First-principles data

| Compound | Case | Theory | Remark | Result |
|---|---|---|---|---|
| a free-standing (111) film of 5 cation layers cut from monoclinic (P21/c) HfO2 | with 1 × (O replaced by 2 Cl) on each face per 49 Å² cell | one-shot HSE06 on r²SCAN+rVV10 orbitals and geometries | this method missed its lab check; the k-mesh can miss a band edge | IE from the bulk valence band edge (two-face mean) 9.09 eV |
| a free-standing (111) film of 3 cation layers cut from polar orthorhombic (Pca21) Hf0.5Zr0.5O2 | polar axis c, Hf and Zr in alternate planes, with 4 H2O taken up on each face per 45 Å² cell | HSE06 on r²SCAN+rVV10 geometries | not checked against measurements; some molecules are loosely bound and turn easily; sensitive to the arrangement of H; the k-mesh can miss a band edge | ionisation energy EI on the P+ side 5.95 eV; ionisation energy at the polarisation's negative face 8.43 eV; EA of the positively polarized surface 0.94 eV; electron affinity χ of the negatively poled surface 3.42 eV; calculated VBM–CBM gap (counting any surface states) 5.01 eV |
| nonpolar o-phase (Pbcn) ZrO2 (011) film with 7 layers of metal ions and vacuum on both sides | indexed on a 5.0 × 5.6 × 5.2 Å cell, bare | HSE06 on r²SCAN+rVV10 geometries | not checked against measurements; the Pbcn crystal isn't quite a minimum; the film left that phase as it relaxed, and what it became depends on the search; the k-mesh can miss a band edge | ionisation energy (mean of both faces) 7.46 eV; electron affinity averaged over both surfaces 1.86 eV; calculated VBM–CBM gap (counting any surface states) 5.60 eV |